{"compound": "MgPb₂SSe₂", "space_group": "P3m1, trigonal", "system": "neutral antisite lead on the sulfur sublattice, vs. pure elements, 24 atoms/cell", "method": "HSE06", "remark": "doubtful: it includes the strain energy of another functional's geometry", "defect formation energy [eV]": 3.78}
{"compound": "lanthanum gold silicide LaAuSi", "space_group": "P-6m2, hexagonal", "method": "PBEsol", "lowest zone-centre optic mode frequency (negative when imaginary) [cm-1]": 67.53}
{"compound": "lithium tetraborate", "space_group": "I4₁cd, tetragonal", "system": "oxygen-site arsenic (site 3 of 4), 1 out of 28", "method": "r²SCAN", "total magnetization of the cell [Bohr magnetons]": 1, "largest single-site spin moment (m_max) [Bohr magnetons]": 0.253}
{"compound": "Y-Cu-Zn compound Y₃Cu₄Zn₂", "space_group": "C2/m, monoclinic", "system": "(010) facet, slab thickness = 8.5 Å", "method": "HSEsol", "remark": "doubtful: it includes the strain energy of another functional's geometry", "surface energy γ [J/m2]": 1.31}
{"compound": "CaAg2GaS4", "space_group": "I-42m", "system": "P substituting for S, 1 in 16", "method": "r²SCAN", "substitution energy E_sub [eV]": 1.84}
{"compound": "α-zirconium nitride chloride", "space_group": "Pmmn, orthorhombic", "system": "sheet, 1L nanosheet", "method": "r2SCAN+D3(BJ)", "cleavage energy [J/m2]": 0.24}
{"compound": "VNiGe", "space_group": "P21/m", "system": "(110) surface, 11.3 Å film", "method": "PET-OMat-S (machine-learned potential)", "surface energy γ [J/m2]": 1.86}
{"compound": "tetragonal strontium titanate", "system": "strontium-site lanthanum, 1 out of 8", "method": "HSE06", "remark": "doubtful", "total magnetization of the cell [Bohr magnetons]": 0.500, "largest single-site spin moment (m_max) [Bohr magnetons]": 0.053}
{"compound": "Zn2TaN3", "space_group": "Cmc21", "system": "(100) surface, 4.9 Å film", "method": "HISS", "electron affinity (EA) [eV]": 2.72}
{"compound": "Fr₂PoCl₄Br₂ (100)", "space_group": "I4/mmm, tetragonal", "system": "slab thickness = 7.7 Å", "method": "r²SCAN", "VBM depth below vacuum [eV]": 7.10}
{"compound": "MnIn₂GeO₆", "space_group": "R3, rhombohedral", "system": "manganese-site antimony, 1 out of 4", "method": "r²SCAN", "remark": "doubtful: the moment doesn't fit the electron count, so bands are partly filled on this k-mesh", "total magnetization of the cell [Bohr magnetons]": 15.01, "largest single-site spin moment (m_max) [Bohr magnetons]": 4.293}
{"compound": "rhombohedral gallium fluoride (10-10)", "system": "slab thickness = 5.8 Å", "measured": "bulk GaF3 (R-3c): band gap 9.8 eV", "method": "HSE06", "computed minimum vertical band gap [eV]": 6.612}
{"compound": "strontium iron nitride SrFeN₂", "system": "(110) film, film thickness ~9 Å, plane indexed on the ordered lattice, As replacing the outermost N atoms", "method": "SOGGA", "work function [eV]": 3.12}
{"compound": "Ag-Cu-Sn compound Ag₂CuSn", "space_group": "P4/mmm, tetragonal", "system": "neutral antisite copper on the tin sublattice, vs. pure elements, 32 atoms/cell", "method": "HSE06", "remark": "doubtful: it includes the strain energy of another functional's geometry", "defect formation energy [eV]": 0.07}
{"compound": "lead niobium oxide PbNbO₃", "space_group": "Pm-3m, cubic", "system": "lead-site indium, 14.3% In-doped", "method": "r²SCAN", "DOS near EF (about ±0.4 eV) [states/eV per atom]": 0.319}
{"compound": "La2Ag3Zn4In", "space_group": "P-4m2", "system": "neutral La-on-Ag antisite (4-fold site), 30-atom cell, from the pure elements", "method": "vdW-DF", "remark": "doubtful: it includes the strain energy of another functional's geometry", "defect formation energy [eV]": 1.33}